Simulation summary

intermetallic Y2PdSn4 (Amm2) | r2SCAN | mean Bader basin volume (Y): 17.7 Å³ | mean Bader basin volume (Pd): 23.1 Å³ | mean Bader basin volume (Sn): 29.1 Å³
C4H12O14P2Zn (P-1) | r2SCAN+rVV10 | mean Bader basin volume (Zn): 8.6 Å³ | mean Bader basin volume (H): 2.9 Å³ | mean Bader basin volume (C): 6.0 Å³ | mean Bader basin volume (P): 2.9 Å³ | mean Bader basin volume (O): 16.0 Å³
As1 Cr1 La1 O1 (P4/nmm) | r2SCAN | mean Bader basin volume (La): 19.7 Å³ | mean Bader basin volume (Cr): 13.8 Å³ | mean Bader basin volume (As): 28.7 Å³ | mean Bader basin volume (O): 13.3 Å³
intermetallic Ti4Cr3Mn5 (Amm2) | r2SCAN | mean Bader basin volume (Ti): 11.2 Å³ | mean Bader basin volume (Cr): 14.8 Å³ | mean Bader basin volume (Mn): 15.5 Å³
F3 Li2 Mn1 O1 (P41) | r2SCAN+U | mean Bader basin volume (Li): 3.0 Å³ | mean Bader basin volume (Mn): 8.0 Å³ | mean Bader basin volume (O): 14.6 Å³ | mean Bader basin volume (F): 14.4 Å³
cesium zinc scandium telluride CsZnScTe3 (Cmcm) | r2SCAN+rVV10 | mean Bader basin volume (Cs): 38.3 Å³ | mean Bader basin volume (Zn): 15.8 Å³ | mean Bader basin volume (Sc): 11.9 Å³ | mean Bader basin volume (Te): 44.8 Å³
C1 Nb1 S2 Ta1 (P3m1) | r2SCAN+rVV10 | mean Bader basin volume (Ta): 11.3 Å³ | mean Bader basin volume (Nb): 11.4 Å³ | mean Bader basin volume (C): 11.9 Å³ | mean Bader basin volume (S): 22.8 Å³
Sr2RhPaO6 (Fm-3m) | r2SCAN | mean Bader basin volume (Sr): 17.6 Å³ | mean Bader basin volume (Rh): 11.3 Å³ | mean Bader basin volume (Pa): 14.7 Å³ | mean Bader basin volume (O): 13.6 Å³
Ge1 H2 O4 Sr1 (I-42d) | r2SCAN | mean Bader basin volume (Sr): 16.7 Å³ | mean Bader basin volume (Ge): 8.0 Å³ | mean Bader basin volume (O): 15.8 Å³ | mean Bader basin volume (H): 1.2 Å³
nickel technetium fluoride NiTcF6 (R-3) | r2SCAN+U | mean Bader basin volume (Ni): 8.7 Å³ | mean Bader basin volume (Tc): 10.4 Å³ | mean Bader basin volume (F): 13.7 Å³
C17H10BrNO3 (P-1) | r2SCAN+rVV10 | mean Bader basin volume (C): 9.5 Å³ | mean Bader basin volume (H): 6.4 Å³ | mean Bader basin volume (O): 15.2 Å³ | mean Bader basin volume (N): 15.1 Å³ | mean Bader basin volume (Br): 35.8 Å³
copper gold fluoride CuAuF6 (P21/c) | r2SCAN+U | mean Bader basin volume (Cu): 8.6 Å³ | mean Bader basin volume (Au): 13.2 Å³ | mean Bader basin volume (F): 13.9 Å³
intermetallic Au13Al5 (C2/m) | r2SCAN | mean Bader basin volume (Au): 20.8 Å³ | mean Bader basin volume (Al): 6.6 Å³
strontium vanadium germanide SrVGe3 (P63/mmc) | r2SCAN | mean Bader basin volume (Sr): 17.3 Å³ | mean Bader basin volume (V): 11.9 Å³ | mean Bader basin volume (Ge): 23.1 Å³
double hexagonal close-packed Ce | r2SCAN | mean Bader basin volume (Ce): 25.8 Å³
intermetallic MgRu2Al2 (P4/mbm) | r2SCAN | mean Bader basin volume (Mg): 5.6 Å³ | mean Bader basin volume (Ru): 26.7 Å³ | mean Bader basin volume (Al): 7.0 Å³
barium yttrium telluride Ba5YTe6 (C2/m) | r2SCAN+rVV10 | mean Bader basin volume (Ba): 29.6 Å³ | mean Bader basin volume (Y): 18.1 Å³ | mean Bader basin volume (Te): 52.3 Å³
intermetallic MgTi5Co4 (P4/mmm) | r2SCAN | mean Bader basin volume (Mg): 8.2 Å³ | mean Bader basin volume (Ti): 13.6 Å³ | mean Bader basin volume (Co): 17.5 Å³
intermetallic Ag5Al7 (Pm) | r2SCAN | mean Bader basin volume (Ag): 20.0 Å³ | mean Bader basin volume (Al): 13.8 Å³
PtC10N2H8Cl4 (P-1) | r2SCAN+rVV10 | mean Bader basin volume (N): 11.6 Å³ | mean Bader basin volume (H): 6.1 Å³ | mean Bader basin volume (Pt): 21.3 Å³ | mean Bader basin volume (C): 10.2 Å³ | mean Bader basin volume (Cl): 29.9 Å³
strontium tin selenide Sr2SnSe5 (P21212) | r2SCAN+rVV10 | mean Bader basin volume (Sr): 18.8 Å³ | mean Bader basin volume (Sn): 19.1 Å³ | mean Bader basin volume (Se): 31.8 Å³
iridium palladium boride IrPd3B2 (C2/m) | r2SCAN | mean Bader basin volume (Ir): 16.6 Å³ | mean Bader basin volume (Pd): 15.5 Å³ | mean Bader basin volume (B): 6.4 Å³
scandium titanium cobalt silicide Sc2TiCo5Si2 (P4/mbm) | r2SCAN | mean Bader basin volume (Sc): 10.3 Å³ | mean Bader basin volume (Ti): 10.2 Å³ | mean Bader basin volume (Co): 15.6 Å³ | mean Bader basin volume (Si): 12.5 Å³
thiospinel CuIr2S4 | r2SCAN | mean Bader basin volume (Cu): 14.4 Å³ | mean Bader basin volume (Ir): 15.2 Å³ | mean Bader basin volume (S): 18.7 Å³
Y3TiGa12 (P4/mmm) | r2SCAN | mean Bader basin volume (Y): 15.0 Å³ | mean Bader basin volume (Ti): 11.8 Å³ | mean Bader basin volume (Ga): 19.5 Å³
intermetallic Ta2NbAu (P4/mmm) | r2SCAN | mean Bader basin volume (Ta): 16.5 Å³ | mean Bader basin volume (Nb): 16.1 Å³ | mean Bader basin volume (Au): 21.8 Å³
intermetallic ZrNiAl2 (Cmcm) | r2SCAN | mean Bader basin volume (Zr): 15.3 Å³ | mean Bader basin volume (Ni): 24.6 Å³ | mean Bader basin volume (Al): 11.3 Å³
copper palladium germanide Cu2PdGe (Fmmm) | r2SCAN | mean Bader basin volume (Cu): 11.6 Å³ | mean Bader basin volume (Pd): 15.8 Å³ | mean Bader basin volume (Ge): 14.2 Å³
intermetallic Mg2CuAu4 (I4/mmm) | r2SCAN | mean Bader basin volume (Mg): 5.7 Å³ | mean Bader basin volume (Cu): 13.4 Å³ | mean Bader basin volume (Au): 24.7 Å³
Rb3 S1 Se2 (P-62m) | r2SCAN+rVV10 | mean Bader basin volume (Rb): 30.1 Å³ | mean Bader basin volume (Se): 42.1 Å³ | mean Bader basin volume (S): 36.1 Å³
C32H30N6O6V2 (P-1) | r2SCAN+rVV10 | mean Bader basin volume (N): 11.0 Å³ | mean Bader basin volume (H): 6.4 Å³ | mean Bader basin volume (V): 6.9 Å³ | mean Bader basin volume (C): 9.8 Å³ | mean Bader basin volume (O): 15.7 Å³
intermetallic Ba2Ni2In (R-3m) | r2SCAN+rVV10 | mean Bader basin volume (Ba): 47.1 Å³ | mean Bader basin volume (Ni): 19.2 Å³ | mean Bader basin volume (In): 24.5 Å³